Simulation summary

We ran harmonic transition-state theory on optB88-vdW//rev-vdW-DF2 on the reaction CHCHCHCHCH* → CHCHCHCHC* + H* on Ru(0001) (remark: the same calculation in rev-vdW-DF2 missed its lab check on barriers) and found that its log10 of the rate constant of the forward reaction in s⁻¹ at 200 °C is 12.2, its log10 of the rate constant of the forward reaction in s⁻¹ at 300 °C is 12.4, its log10 of the rate constant of the forward reaction in s⁻¹ at 400 °C is 12.5 and its log10 k_b (s⁻¹ per site, unit coverages) at 300 °C is 7.7.

We ran harmonic transition-state theory on r2SCAN+rVV10//rev-vdW-DF2 on the reaction BH2F* → BH2* + F* on Mo(110) (remark: the same calculation in rev-vdW-DF2 missed its lab check on barriers) and found that its log10 of the rate constant of the forward reaction in s⁻¹ at 200 °C is 6.4, its log10 of the rate constant of the forward reaction in s⁻¹ at 300 °C is 7.5, its log10 of the rate constant of the forward reaction in s⁻¹ at 400 °C is 8.3, its log10 k_b (s⁻¹ per site, unit coverages) at 300 °C is 3.1 and its log10 of the reactive sticking probability at 300 °C is 0.0.

We ran harmonic transition-state theory on r2SCAN+rVV10//rev-vdW-DF2 on the surface reaction CHC_ads → C2_ads + H_ads on single-crystal Ir(111) (remark: the same calculation in rev-vdW-DF2 missed its lab check on barriers) and found that its log10 of the rate constant of the forward reaction in s⁻¹ at 200 °C is -0.7, its log10 of the rate constant of the forward reaction in s⁻¹ at 300 °C is 1.8, its log10 of the rate constant of the forward reaction in s⁻¹ at 400 °C is 3.5 and its log10 k_b (s⁻¹ per site, unit coverages) at 300 °C is 6.3.

We ran harmonic transition-state theory on RPBE//rev-vdW-DF2 on the reaction cyclo[C(CH2CH3)CH2CH2CH2CH]* → cyclo[C(CH2CH3)CH2CH2CHCH]* + H* on Rh(111) (remark: the reactant is unbound in this method, so this means little) and found that its log10 of the rate constant of the forward reaction in s⁻¹ at 200 °C is 9.2, its log10 of the rate constant of the forward reaction in s⁻¹ at 300 °C is 9.9 and its log10 of the rate constant of the forward reaction in s⁻¹ at 400 °C is 10.4.

We ran harmonic transition-state theory on r2SCAN+rVV10//rev-vdW-DF2 on the reaction SiHF3* → SiF3* + H* on Mo/Si-terminated tetragonal MoSi2(110) (remark: the same calculation in rev-vdW-DF2 missed its lab check on barriers; it probably has a faster way to split; DFT didn't follow the whole path; an earlier saddle may be higher) and found that its log10 of the rate constant of the forward reaction in s⁻¹ at 200 °C is 2.0, its log10 of the rate constant of the forward reaction in s⁻¹ at 300 °C is 3.9, its log10 of the rate constant of the forward reaction in s⁻¹ at 400 °C is 5.2, its log10 k_b (s⁻¹ per site, unit coverages) at 300 °C is 2.8 and its log10 of the reactive sticking probability at 300 °C is -1.8.